Computed values

| compound | symmetry | functional | modulus of rigidity (G) [GPa] | tensile modulus [GPa] | Poisson ratio (ν) | theoretical density [g/cm³] | hydrostatic bulk modulus [GPa] | AU | measured |
|---|---|---|---|---|---|---|---|---|---|
| SrNiRhP2 | I-4m2 | DFT-r2SCAN | 30.7 | 81.9 | 0.33 | 5.80 | 80.9 | 0.90 | - |
| Co3S4 | Fd-3m | DFT-r2SCAN | 64.8 | 162 | 0.25 | 4.81 | 107 | 0.04 | density = 4.8772 g/cm³ (linnaeite, spinel type, 298 K, X-ray diffraction) |
| NbMoAl6 | P4/mmm | DFT-r2SCAN | 110 | 262 | 0.19 | 4.74 | 142 | 0.29 | - |
| MgIn2Bi2 | Cm | r2SCAN+rVV10 | 7.1 | 19.8 | 0.39 | 7.35 | 22.2 | 4.6 | - |
| SrRh2Ge2 | I4/mmm | DFT-r2SCAN | 59.6 | 147 | 0.23 | 7.64 | 84.3 | 0.65 | - |
| HfTi2C | Cmmm | DFT-r2SCAN | 76.4 | 194 | 0.27 | 7.61 | 138 | 0.73 | - |
| ThV2Al20 | Fd-3m | DFT-r2SCAN | 71.9 | 175 | 0.22 | 3.84 | 103 | 0.05 | - |
| AuSc3O6 | P-1 | DFT-r2SCAN | 80.5 | 210 | 0.31 | 6.20 | 174 | 0.76 | - |
| Cs3BiO3 | P2_13 | r2SCAN+rVV10 | 8.1 | 21.5 | 0.33 | 5.73 | 21.2 | 0.64 | - |
| ZrCo6Si4 | P-6m2 | DFT-r2SCAN | 118 | 297 | 0.26 | 7.17 | 210 | 0.06 | - |
| Ga4Se3S | P6_3mc | r2SCAN+rVV10 | 20.4 | 50.7 | 0.24 | 4.78 | 27.3 | 3.4 | - |
| FeB4O7 | P2_1/m | r2SCAN+U | 122 | 310 | 0.27 | 3.79 | 228 | 0.23 | - |
| Pd3Zn8 | C2/m | DFT-r2SCAN | 39.2 | 107 | 0.37 | 9.14 | 133 | 5.6 | - |
| Ti2FeNiPt2Ga2 | P-4m2 | DFT-r2SCAN | 45.0 | 125 | 0.39 | 11 | 188 | 4.1 | - |
| Sc3Pd2In3 | P-62m | DFT-r2SCAN | 42.4 | 110 | 0.30 | 7.08 | 91.8 | 0.18 | - |
| Ca3Ni6PdB2 | R-3m | DFT-r2SCAN | 56.4 | 145 | 0.29 | 6.09 | 114 | 0.23 | - |
| Sr3Se2S | P-3m1 | r2SCAN+rVV10 | 32.5 | 79.8 | 0.23 | 4.28 | 49.1 | 0.63 | - |
| Ba7Al4Ge9 | Fmm2 | DFT-r2SCAN | 29.3 | 71.1 | 0.21 | 4.91 | 41.0 | 0.04 | - |
| Mn3PS8 | R-3m | r2SCAN+rVV10 | 27.7 | 68.0 | 0.23 | 3.41 | 30.0 | 9.2 | - |
| La2Au4Ga3Sn | P-4m2 | DFT-r2SCAN | 32.2 | 86.9 | 0.35 | 10.6 | 96.0 | 0.43 | - |
| potassium dibromotetranitroplatinate(IV) | P2_1/c | DFT-r2SCAN | 10.7 | 27.0 | 0.26 | 3.56 | 18.5 | 0.34 | - |
| TbMnGe | Pnma | DFT-r2SCAN | 59.8 | 144 | 0.21 | 7.90 | 81.5 | 0.29 | - |
| Ca2NiRh2 | Immm | DFT-r2SCAN | 36.3 | 96.0 | 0.32 | 5.90 | 86.0 | 0.94 | - |
| silver orthoborate | R-3c | DFT-r2SCAN | 11.4 | 32.6 | 0.43 | 6.66 | 53.1 | 8.9 | - |
| La2PBr2 | P-3m1 | r2SCAN+rVV10 | 16.0 | 40.7 | 0.27 | 4.95 | 27.3 | 0.99 | - |
| SrCa2CoF8 | P2/m | r2SCAN+U | 31.6 | 84.4 | 0.34 | 3.94 | 83.5 | 2.1 | - |
| Nb2CSe2 | R-3m | r2SCAN+rVV10 | 40.0 | 100 | 0.25 | 6.76 | 49.7 | 8.1 | - |
| Hf5Si4 | P4_12_12 | DFT-r2SCAN | 95.0 | 236 | 0.24 | 10.5 | 153 | 0.03 | - |
| CaY2F8 | Cm | DFT-r2SCAN | 39.3 | 101 | 0.29 | 4.35 | 77.4 | 0.99 | - |
| Bi2Cu2ScO4Se2 | I4/mmm | r2SCAN+rVV10 | 44.8 | 114 | 0.27 | 7.75 | 76.6 | 0.86 | - |
| BaPtZn3 | Imma | DFT-r2SCAN | 23.1 | 61.8 | 0.34 | 7.80 | 62.2 | 4.9 | - |
| NiTaO4 | I41md | r2SCAN+U | 90.8 | 235 | 0.29 | 7.83 | 188 | 1.4 | - |